Simulation summary

reaction Zr(MeCp)2* + H* → Zr(MeCp)* + MeCpH* on Al-terminated D023-ZrAl3(110), MeCpH: 1-methylcyclopentadiene by harmonic transition-state theory on RPBE//rev-vdW-DF2 (remark: the saddle is only one stage's, and another may be higher; DFT didn't follow the whole path; an earlier saddle may be higher) => common logarithm of the rate constant of the forward reaction in s⁻¹ per site, at 200 °C and unit coverages 4.2, common logarithm of the rate constant of the forward reaction in s⁻¹ per site, at 300 °C and unit coverages 5.7, common logarithm of the rate constant of the forward reaction in s⁻¹ per site, at 400 °C and unit coverages 6.7, log10 of the backward rate constant in site⁻¹ s⁻¹ at 300 °C and unit coverages 3.1
boron nitride in #216, silicon–oxygen complex (SiB–ON), charge +1, spin 1/2, about Cs symmetry, nucleus: N with 3 B at 1.56 to 1.57 Å and 1 Si at 1.69 Å, 3.09 Å from the atom with the most spin, mean of 2 alike by HSE06 (remark: this charge is never the stable one) => smallest-magnitude principal value of the ¹⁴N hyperfine tensor 5.13 MHz, nitrogen-14 hyperfine interaction tensor eigenvalue with the middle absolute value 5.27 MHz, largest-magnitude principal component of the nitrogen-14 hyperfine interaction 8.49 MHz, core spin-polarisation contribution to the ¹⁴N Fermi contact term -0.64 MHz
surface-hydroxylated m-HfO2(-111) (2.3 OH_t and 2.3 OH_br per nm²), surface Hf atom (bonded to 7 O, and to N of the adsorbate; 1.8 Å below the adsorbate-free surface's top heavy atom) beside intact adsorbed NH, surface coverage 0.76 nm⁻² by PBEsol ΔSCF on r2SCAN+rVV10 geometries (remark: its lab check passed, but had no case like this; its calibration, in a metal, may not carry over; less sure for a transition metal in a compound) => BE(Hf 4f7/2) relative to E_vac of the surface prior to adsorption (single-line experimental calibration) 21.07 eV
bare β-Si3N4(0001), C atom (bonded to H and 2 C, and to Si of the surface; C-C 1.48 Å, C-surface Si 1.93 Å) of adsorbed MgCp2 (with a ligand detached from its metal), coverage 0.67 per nm² by r2SCAN+rVV10 (remark: the surface is metastable, as it has a lower form; partly dissociated, with a bond stretched by over 18%; at best metastable, as a reacted form is lower) => d(C–H) 1.10 Å, height above the topmost non-hydrogen atom of the adsorbate-free surface 1.5 Å